First-principles data

Within LAK on r2SCAN geometries, an O atom (bonded to 1 In and 3 Zn; 2.60 Å from the defect) at an O vacancy holding one H (charge -1; as H on metal; the missing O was bonded to 2 In and 2 Zn; nearest metals Zn at 1.6 Å, Zn at 2.2 Å, In at 2.3 Å, In at 2.6 Å and Zn at 3.1 Å) in amorphous InGaZnO4 (remark: such values missed their lab check; a learned potential made the glass; it may ionize in a larger cell; metals trap two of the electrons, and in HSE06 such forms are almost never as stable as charge +1; includes a lasting rearrangement of the glass) is found to have a ¹⁷O quadrupolar coupling constant C_Q of 1.43 MHz.
Within r2SCAN on r2SCAN+rVV10 geometries, an F atom (bonded to Xe, and to Si of the surface) of intact adsorbed XeF2 on dehydrated a-SiO$_2$ surface carrying free OH groups (1.4 per nm²) alongside strained, exposed Si atoms (coverage 0.69 × 10¹⁴ cm⁻²) (remark: one small patch, and a learned potential made the glass; the surface is metastable, as it has a lower form; at best metastable, as a reacted form is lower) is found to have a ground-state Bader charge of F of -0.73 e.
the reaction Ru(EtCp)2* → Ru(EtCp)* + (EtCp)* on Ru(10-15) was studied in RPBE//rev-vdW-DF2, where its TS energy vs. gas-phase reactant equals 0.29 eV.
Within HSE06 (partly with r2SCAN force constants) + T-matrix and Boltzmann transport, Au at a substitutional site in Si (silicon) (N$_{defect}$ = 1e20 cm^-3, charge state -1, free-carrier scattering omitted) (remark: the same calculation in r2SCAN missed its lab check on dopants that give free carriers; rough, as its electronic state depends on the k-points; the force constants are rough) is found to have a thermal conductivity (lattice part, 200 K) of 55.9 W/m·K, a thermal conductivity (lattice part, 400 K) of 37.6 W/m·K and a thermal conductivity (lattice part, 600 K) of 29.1 W/m·K.
The reaction O-[C3H9Si]* + Hf(OtBu)4 → O-Hf(OtBu)3* + [C3H9Si]OtBu (Hf(OtBu)4 = tetrakis(tert-butoxo)hafnium) at a full inhibitor layer of (dimethylamino)trimethylsilane (bound by SiMe3(NMe2) + H* → SiC3H9* + C2H7N; 2.5 per nm²) on a-HfO$_2$ (6.7 OH/nm²) (A = 1.19 nm², P = 10 Pa) was studied in transition-state theory on rev-vdW-DF2//r2SCAN+rVV10 (remark: not checked against measurements; crowded by its periodic images; one patch of a glass that a learned potential made; with estimated vibrations), where its log10(r$_{net}$ / s⁻¹) per site at 150 °C, competing reactions neglected equals -25.2, its log10(r$_{net}$ / s⁻¹) per site at 250 °C, competing reactions neglected equals -21.9 and its log10(r$_{net}$ / s⁻¹) per site at 350 °C, competing reactions neglected equals -19.7.